Computed values

| crystal | symmetry | case | functional | remark | result |
|---|---|---|---|---|---|
| trigonal NbZr2O6 (niobium zirconium oxide) | P-3m1 | biaxial ε_∥ = -1%, (11-20) plane | PET-OMat-S (machine-learned potential) | - | total energy per atom referenced to zero strain 2.796 meV/atom; mean in-plane stress (negative in compression) -4.115 GPa |
| NaCl-type SnSb | - | uniaxial strain ∥ [111]: +2% | DFT (LDA) | - | total energy per atom referenced to zero strain 1.382 meV/atom; uniaxial normal stress (compression negative) 0.799 GPa |
| 2H-SiC | - | under biaxial strain of +1.5% in the (0001) plane, other dimensions fixed | Vashishta (force field) | - | total energy per atom referenced to zero strain 7.744 meV/atom; mean in-plane stress (negative in compression) 7.787 GPa |
| orthorhombic MnFePtNi intermetallic | Pmmm | uniaxial strain ∥ [100]: +1.5% | PET-OMat-S (machine-learned potential) | - | total energy per atom referenced to zero strain 0.917 meV/atom; uniaxial normal stress (compression negative) 1.478 GPa |
| trigonal WSSe | P-3m1 | uniaxial strain ∥ [11-20]: +1.5% | GFN1-xTB (tight binding) | - | total energy per atom referenced to zero strain 2.252 meV/atom; uniaxial normal stress (compression negative) 2.623 GPa |
| In2AlP2As | Imm2 | -2% uniaxial strain along [010] | MACE-MPA-0 (machine-learned potential) | - | total energy per atom referenced to zero strain 2.714 meV/atom; uniaxial normal stress (compression negative) -1.727 GPa |
| Sn2Si3Ge5 | I-4m2 | -0.8% uniaxial strain along [110] | DFT (PBEsol) | - | total energy per atom referenced to zero strain 0.446 meV/atom; uniaxial normal stress (compression negative) -0.668 GPa |
| perovskite SrVO3 | - | biaxial ε_∥ = +1.2%, (110) plane | SevenNet-0 (machine-learned potential) | - | total energy per atom referenced to zero strain 1.801 meV/atom; mean in-plane stress (negative in compression) 2.059 GPa |
| triclinic NaMnO2 (sodium manganese oxide) | P-1 | uniaxial strain ∥ [001]: +0.5% | HSE03 | doubtful: it includes the strain energy of another functional's geometry | total energy per atom referenced to zero strain 0.534 meV/atom |
| MoReS4 (molybdenum rhenium sulfide) | - | freestanding sheet, +1% in-plane biaxial strain | PET-OMAD-S (machine-learned potential) | - | total energy per atom referenced to zero strain 2.183 meV/atom; mean normal membrane stress (tension positive) 1.225 N/m |
| siderite (FeCO3) | - | uniaxial strain ∥ [1-100]: -1.5% | PET-OMat-S (machine-learned potential) | - | total energy per atom referenced to zero strain 1.192 meV/atom; uniaxial normal stress (compression negative) -2.354 GPa |
| rhombohedral Co2Cu3Al2 intermetallic | R3m | biaxial ε_∥ = -0.5%, (0001) plane | PET-OMat-S (machine-learned potential) | - | total energy per atom referenced to zero strain 0.483 meV/atom; mean in-plane stress (negative in compression) -1.267 GPa |
| Sn4Ge7Si | P3m1 | +1.5% shear strain between [0001] and [11-20] | DFT (PBEsol) | - | total energy per atom referenced to zero strain 0.526 meV/atom; τ_shear 0.430 GPa |
| WMo5N6 | C2/m | +2.25% shear strain between [100] and [001] | PET-OMAD-S (machine-learned potential) | - | total energy per atom referenced to zero strain 4.604 meV/atom; τ_shear 6.591 GPa |
| Mo2GaC MAX phase | - | biaxial ε_∥ = +2.4%, (0001) plane | DFT (PBEsol) | doubtful | total energy per atom referenced to zero strain 8.963 meV/atom |
| WPt | P4/mmm | -4.5% uniaxial strain along [110] | PET-OMat-S (machine-learned potential) | - | total energy per atom referenced to zero strain 18.84 meV/atom; uniaxial normal stress (compression negative) -8.261 GPa |